At the DFT-r2SCAN level, a (100)-cut slab of Pd₇In (around 8 angstroms thick, outermost indium swapped out for cadmium) shows a D(E) averaged from about 0.2 eV below to about 0.2 eV above EF of 1.326 states/eV per atom.

At the DFT-PBEsol level, the (100) surface of tetragonal SrScAs (I4/mmm) (thickness t = 4.4 Å) shows a D(E) averaged from about 0.2 eV below to about 0.2 eV above EF of 1.924 states/eV per atom.